Simulation summary

Crystal	Symmetry	Method	Colour CIELAB (L*)	Colour CIELAB (a*)	Colour CIELAB (b*)	Colour CIELAB (C*)
trigonal silver indium disulfide	No. 156	r²SCAN+rVV10	53	1	-5	5
tetragonal VPd5P	No. 123	r²SCAN	82	-2	3	4
orthorhombic La6GaAl2	No. 71	r²SCAN	83	-1	3	3
HfZrBiAs	P-6m2	r²SCAN	73	3	-5	5
cubic HfPdCu4	No. 216	r²SCAN	80	-5	3	6
tetragonal CeCoSi	No. 129	r²SCAN	76	0.00	8	8
orthorhombic ZrNb2Si	No. 63	r²SCAN	79	-2	7	7
rhombohedral Ca3Pd8Sb	No. 160	r²SCAN	78	3	3	4
rutile-type iridium(IV) oxide	-	r²SCAN	45	15	-2	15
La3Au2Zn4	C2/m	r²SCAN	84	-2	11	11
tetragonal SrMg6Ge2	No. 123	r²SCAN	86	-1	-1	1
MgPd2	I4/mmm	r²SCAN	79	2	5	6
orthorhombic NbSn3	No. 44	r²SCAN	79	3	-5	5
Y2Zn3Ge	Pmm2	r²SCAN	71	5	12	14
tetragonal LaNiGa6	No. 123	r²SCAN	80	0.00	0.00	0.00
MnNiCu2	I-4m2	r²SCAN	79	-1	3	3